La2GaAl7 (space group P4mm), yttrium replacing lanthanum (Y_La) (next to 12 Al and 4 Ga), 1 of 8 replaced / PBEsol / substitution energy 0.57 eV
delta-Al3Ni2, lithium replacing aluminum (Li_Al) (6-fold site), 1 of 18 replaced / r2SCAN / substitution energy 1.61 eV
IrCo5 (space group P-62m), iron replacing cobalt (Fe_Co) (next to 9 Co and 3 Ir), 1 of 30 replaced / r²SCAN+rVV10 (remark: doubtful: it includes the strain energy of another functional's geometry) / substitution energy 0.08 eV
Ga4NAs3 (space group Amm2), silicon replacing gallium (Si_Ga) (next to 2 N), 1 of 16 replaced / r²SCAN+SOC (remark: doubtful: it includes the strain energy of another functional's geometry) / substitution energy -0.19 eV